Computed values

Within PBEsol, the band of the bend of CH bonded to two C and two Mo (mixed with the bend of CH bonded to two C and Mo; C-C stretch of CH bonded to two C and Mo; the 4th highest in wavenumber of 7 such; 2 modes per cell) at the reacting site after the step RuCp2 → Ru(C5H5)* + C5H5* on bare (110)-oriented Mo (A_cell = 1.1 nm²) (remark: not checked against measurements; the product may have lower forms) is found to have an integrated IR absorption intensity per cell, polarised along the surface normal of 0.9 km/mol. A Ga atom (bonded to 5 O; 2.42 Å from the defect) at interstitial H (charge +1; as a hydroxyl; nearest metals Ga at 2.4 Å, Ga at 2.4 Å, Ga at 2.6 Å, Ga at 2.7 Å and Ga at 3.4 Å) in amorphous Ga₂O₃ was studied in r²SCAN (remark: such values missed their lab check; a learned potential made the glass), where its ⁷¹Ga C_Q equals 15.3 MHz and its η (EFG) equals 0.16. Within DD-RSH-CAM, Niᵢ in rhombohedral YOF (R3̄m, #166) (remark: a lower state may be missing; less sure for a partly filled d or f shell; a charge may not be stable; the host's gap may be too wide; this method missed its lab check) is found to have a (-2/-1) CTL above the VBM of 8.24 eV and a (-2/-1) CTL below the CBM of 0.29 eV. The reaction HCl(g) → HCl(surface, split or whole) on GaN(0001) with 75% of the surface Ga atoms terminated by NH₂ and 25% by NH₃, after adsorption of 3.8 HCl/nm² (A = 1.05 nm² per surface cell) was studied in rev-vdW-DF2//r2SCAN+rVV10 (remark: not checked against measurements; a rebuilt layer, which a real surface needn't reach; the polar slab has an unscreened field), where its avg. reaction energy, zero to current coverage equals -1.41 eV and its mean differential reaction energy over the coverage step from 1.9 per nm² to this coverage equals -1.36 eV. the aqueous equilibrium [MoO2(C2HO4)2(H2O)] + C2H2O4 ⇌ [MoO2(C2HO4)2(C2H2O4)] + H2O (ligand, in any protonation state: oxalate) was studied in PBE0-D3(BJ)/SMD//B3LYP-D4 with no outer waters (remark: not checked against measurements, and ωB97M-V/SMD's mean absolute error on binding constants is 9.3 log units), where its log10(Keq) at T = 25 °C equals -3.9. W_Zn in MgZn₇Se₈ (F4̄3m, #216) (chemically ordered alloy, 4b site, 4 Se neighbors, mean bond length 2.47 Å) was studied in r²SCAN, where its nearest-neighbour W–Se distance, charge state +2 equals 2.45 Å, its tungsten displacement from the lattice site in the +2 charge state equals 0.02 Å, its nearest-neighbour W–Se distance, charge state 0 equals 2.46 Å and its tungsten displacement from the lattice site in the 0 charge state equals 0.00 Å. The (V_In–Si_In) defect complex in InP (most favourable atomic arrangement for each defect charge) was studied in r²SCAN, where its (-2/-1) CTL above the VBM equals 0.50 eV, its pressure dependence of the (-1/-2) level above EV, d(ET − EV)/dP equals -19 meV/GPa and its ∂(E_CBM − ε(-1/-2))/∂P equals 104 meV/GPa. Within r2SCAN on HSE06 geometries, the (Hf_Al–Hf_Al) defect complex in alpha-Al₂O₃ (charge +1, spin 1/2, about D3 symmetry, nucleus: O with 2 Al at 1.87 Å and 2 Hf at 2.15 Å, 2.15 Å from the atom with the most spin, mean of 3 alike) is found to have an oxygen-17 quadrupole coupling constant (QCC) of -2.76 MHz and a local spin population from Voronoi analysis of 0.055 electrons.